Task: estimate the SCAN result for the (010) surface of NbVO5 [Cm] (3.7 Å film) (remark: doubtful: it includes the strain energy of another functional's geometry).
Answer: surface energy 0.60 J/m2

Task: estimate the DFT-PBE result for a neutral lead vacancy defect (Vac_{Pb}) (site 2 of 2) in O6Pb2TiZr [P4mm] (calculated in a cell of 30 atoms).
Answer: mean outward shift of the defect site's first shell of neighbours 0.066 Å and largest shift of a host atom 0.469 Å

Q: What does DFT (LDA) give for a (10-10)-oriented slab of CrPtSb2 (~7 Å thick, outermost Sb replaced by Bi)?
A: The density of states within about 0.2 eV of the Fermi level is 0.559 states/eV per atom, the spin polarisation near the Fermi level is 22.18 % and the largest spin moment on one atom is 2.899 μB.

Experiment gives bulk MgO (rock-salt, Fm-3m) a band gap of 7.8 eV (approximate).
Q: What does DFT-HSE06 give for the (001) facet of MgO [Fm-3m] (12.6 Å thick)?
A: The theoretical smallest direct gap is 4.983 eV.

Task: estimate the DFT-PBEsol result for CGe4Si14Sn [P1] (remark: doubtful: it includes the strain energy of another functional's geometry).
Answer: formation energy 0.10 eV/atom

Q: What does SCAN give for an iodine dopant on a tellurium site (I_{Te}) in Mg3Te4Zn [P-43m] (1 out of 16) (remark: doubtful: it includes the strain energy of another functional's geometry)?
A: The substitution energy is 1.15 eV.

Task: estimate the DFT-PBE result for Ga4As3Sb [R3m].
Answer: lattice constant a 4.154 Å and lattice constant c 40.67 Å

Task: estimate the DFT-PBEsol result for a (11-20)-oriented slab of CoNiPd (~8 Å thick, outermost Pd replaced by Fe).
Answer: density of states within about 0.2 eV of the Fermi level 1.164 states/eV per atom, spin polarisation near the Fermi level -76.70 % and largest spin moment on one atom 3.084 μB

Experimentally, N2OSi2 (Cmc21) has a formation enthalpy of -925 kJ/mol (sinoite, 298.15 K).
Task: estimate the RPBE result for N2OSi2 [Cmc2_1] (remark: doubtful: it includes the strain energy of another functional's geometry).
Answer: formation energy -1.45 eV/atom

Q: What does PET-MAD-S 1.6 (machine-learned potential) give for GePd6Pt2Si7 [Pm]?
A: The volume is 15.0 Å³/atom.

Task: estimate the DFT-r2SCAN result for a neutral Si vacancy (site 2 of 2) in Si2GeN4 [P21/m] (28-atom cell).
Answer: net spin moment of the cell 4 μB

When the (110) surface of AlSb (F-43m) is measured, the ionisation energy is 5.22 eV (single crystal, (110) face, 2e+17 carriers per cm³, 300 K, p-type, photoemission threshold).
Task: estimate the rVV10 result for the (110) facet of AlSb [F-43m] (6.6 Å thick).
Answer: ionization potential 4.97 eV

Q: What does r2SCAN+D3(BJ) give for a two-dimensional (2D) nanosheet of GeS2Se2Sn [P2/m] (3-layer slab)?
A: The theoretical band gap is 0.42 eV.

Task: estimate the PET-OMAD-S+D3(BJ) (machine-learned potential) result for Li3PSe4 [I-42m].
Answer: elastic constant C44 13.90 GPa, Poisson's ratio (Hill average) 0.403, longitudinal speed of sound in a polycrystal 3.439 km/s, transverse speed of sound in a polycrystal 1.388 km/s and elastic Debye temperature 169.1 K

Q: What does DFT-PBE give for the (010) facet of Ge2PdPt [Pmn2_1] (17.4 Å thick)?
A: The mean distance to the nearest neighbour is 2.515 Å, the distance between the film's outermost nuclei is 16.58 Å and the shortest distance between two atoms is 2.491 Å.

Task: estimate the SevenNet-l3i5 (machine-learned potential) result for B4NbTa [Immm].
Answer: bulk modulus 297 GPa

Task: estimate the DFT-HSE06 result for Cu substituting for Ti in HfZr2TiO8 [Pm] (1 in 4).
Answer: theoretical widest gap near the Fermi level 2.499 eV, theoretical gap between filled and empty levels 0.294 eV, net spin moment of the cell 1 μB and largest spin moment on one atom 0.815 μB

Q: What does PET-OMat-S (machine-learned potential) give for AgCo4Cu3 [P-6m2]?
A: The shear modulus (Hill average) is 56.70 GPa, the Young's modulus (Hill average) is 151.7 GPa, the elastic constant C11 is 256.7 GPa, the elastic constant C12 is 144.4 GPa, the elastic constant C13 is 86.73 GPa and the elastic constant C33 is 258.4 GPa.

Task: estimate the DFT-HSE06 result for a two-dimensional (2D) nanosheet of GeS2SnTe2.
Answer: theoretical band gap 0.00 eV

Q: What does DFT-PBE give for the (110) facet of L10 FePt [P4/mmm] (5.7 Å thick)?
A: The density of states within about 0.2 eV of the Fermi level is 0.999 states/eV per atom, the spin polarisation near the Fermi level is -49.36 % and the largest spin moment on one atom is 3.120 μB.

Q: What does DFT-PBEsol give for Ge3N8Si3 [Pm]?
A: The theoretical widest gap near the Fermi level is 3.167 eV and the theoretical gap between filled and empty levels is 3.167 eV.

Q: What does DFT-PBE give for AgCuS2 [P2_1/c]?
A: The lattice constant a is 5.710 Å, the lattice constant b is 4.599 Å, the lattice constant c is 6.073 Å, the density is 5.035 g/cm³, the mean distance to the nearest neighbour is 2.314 Å and the β of the conventional cell is 103.1 °.

Task: estimate the DFT-PBEsol result for Ge2Zr [P2_1/m].
Answer: density of states within about 0.4 eV of the Fermi level 0.273 states/eV per atom

Q: What does SevenNet-l3i5 (machine-learned potential) give for Al3F12Y [Im-3m]?
A: The volume is 14.3 Å³/atom.

Task: estimate the DFT-PBE result for the (100) facet of FeLaSi [P4/nmm] (8.1 Å thick) (remark: doubtful: it includes the strain energy of another functional's geometry).
Answer: surface energy 1.45 J/m2

Task: estimate the rigid-ion Morse (force field) result for the (10-10) facet of Mg2O3Zn [P-3m1] (7.7 Å thick).
Answer: surface energy 2.77 J/m2

Measurements on Ga (Cmce) find a work function of 4.2 eV (metallic).
Task: estimate the PBE+rVV10L result for the (010) facet of alpha-Ga (15.5 Å thick).
Answer: work function 4.58 eV

Q: What does DFT-PBEsol give for Cd4S4SeZn [Cm]?
A: The electron effective mass is 0.11 m_e.

Q: What does DFT-r2SCAN give for NaLi2Rh3O6 [C2/m]?
A: The theoretical band gap is 1.77 eV.

Q: What does vdW-DF give for Li2S4SbSc [C2/m]?
A: The volume is 20.4 Å³/atom.

Q: What does DFT-PBEsol give for the (010) surface of demicheleite-(I) (BiSI) [Pnma] (6.2 Å film)?
A: The mean distance to the nearest neighbour is 2.710 Å, the distance between the film's outermost nuclei is 4.302 Å and the shortest distance between two atoms is 2.413 Å.

Q: What does HSE06@PBE give for the (110) facet of AgBa2Sb [Fm-3m] (11.8 Å thick)?
A: The theoretical band gap is 0.61 eV.